DFT results

We ran ωB97X-D3(BJ) on the gas-phase protolysis Rh(EtCp)(chd) + CH3OH → Rh(CH3O)(chd) + EtCpH (EtCpH: 1-ethylcyclopentadiene, chd: 1,3-cyclohexadiene) and found that its reaction entropy at 298 K and 1 bar is 34.6 J/(mol K) and its zero-point contribution to the reaction enthalpy is -3.4 kJ/mol.

When the gas-phase ligand exchange GeH4 + Al(C2H5)3 → GeH3CH2CH3 + AlH(C2H5)2 is calculated with ωB97X-D3(BJ), the reaction entropy at 298 K and 1 bar is 30.7 J/(mol K) and the zero-point contribution to the reaction enthalpy is 2.4 kJ/mol.

When the gas-phase protonolysis of (EtCp)Rh(CO)2 by HBr, giving RhBr(CO)₂ and EtCpH (EtCpH: 1-ethylcyclopentadiene) is calculated with ωB97X-D3(BJ), the reaction entropy at 298 K and 1 bar is 44.7 J/(mol K) and the zero-point contribution to the reaction enthalpy is 8.9 kJ/mol.

We ran ωB97X-D3(BJ) on the gas-phase protolysis Ru(acac)3 + HI → Ru(acac)2I + Hacac (Hacac: acetylacetone (enol), acac: acetylacetonate) and found that its reaction entropy at 298 K and 1 bar is 50.9 J/(mol K) and its zero-point contribution to the reaction enthalpy is 11.9 kJ/mol.

When the gas-phase oxidative addition Ru(CH3)Cp(CO) + CH3OH → RuH(CH3O)(CH3)Cp(CO) is calculated with ωB97X-D3(BJ) (remark: the path may end in a higher isomer of the product), the reaction entropy at 298 K and 1 bar is -180.3 J/(mol K) and the zero-point contribution to the reaction enthalpy is 3.3 kJ/mol.

When the gas-phase protolysis Pt(MeCp)(CH3)3 + CH3C(O)OH → Pt(CH3C(O)O)(MeCp)(CH3)2 + CH4 is calculated with ωB97X-D3(BJ), the reaction entropy at 298 K and 1 bar is -44.3 J/(mol K) and the zero-point contribution to the reaction enthalpy is -3.6 kJ/mol.

We ran ωB97X-D3(BJ) on the homogeneous gas-phase protolytic reaction between GeCl₃F and HF producing GeCl₂F₂ and HCl and found that its reaction entropy at 298 K and 1 bar is 5.8 J/(mol K) and its zero-point contribution to the reaction enthalpy is -4.0 kJ/mol.

When the gas-phase ligand exchange TiI4 + GeH4 → TiHI3 + GeH3I is calculated with ωB97X-D3(BJ), the reaction entropy at 298 K and 1 bar is 41.1 J/(mol K) and the zero-point contribution to the reaction enthalpy is -1.1 kJ/mol.

When the gas-phase protolysis Nb(NH2)2F3 + NH3 → Nb(NH2)3F2 + HF is calculated with ωB97X-D3(BJ), the reaction entropy at 298 K and 1 bar is -10.6 J/(mol K) and the zero-point contribution to the reaction enthalpy is -4.2 kJ/mol.

When the vapor-phase ligand metathesis of SiH₂I₂ with In(CH₃)₃ giving SiHI₂CH₃ and InH(CH₃)₂ is calculated with ωB97X-D3(BJ), the reaction entropy at 298 K and 1 bar is -8.0 J/(mol K) and the zero-point contribution to the reaction enthalpy is -0.6 kJ/mol.

When the gas-phase oxidative addition of Cl₂ to Rh(Me-amd)(CO)₂, giving Rh(Me-amd)Cl₂(CO)₂ (Me-amd: N,N'-dimethylacetamidinate) is calculated with ωB97X-D3(BJ) (remark: a species has a lower, rearranged form; the path may end in a higher isomer of the product), the reaction entropy at 298 K and 1 bar is -158.9 J/(mol K) and the zero-point contribution to the reaction enthalpy is 6.0 kJ/mol.

We ran ωB97X-D3(BJ) on the vapor-phase ligand metathesis of BCl₂CH₂CH₃ with Zn(C₂H₅)₂ giving BCl(CH₂CH₃)₂ and Zn(C₂H₅)Cl and found that its reaction entropy at 298 K and 1 bar is -10.6 J/(mol K) and its zero-point contribution to the reaction enthalpy is 3.4 kJ/mol.